First-principles data

According to DFT-r2SCAN, TiRu2 (Cmcm, no. 63) has a theoretical density of 9.74 g/cm3, an energy above the convex hull of competing phases of 48 meV per atom, a cohesion energy of 6.27 eV/atom and a total DOS at the Fermi energy of 0.45 per eV per atom.
According to DFT-r2SCAN, Co2NiPt (Cmcm, no. 63) has a shear modulus μ of 82 GPa and a Young's modulus of 221 GPa.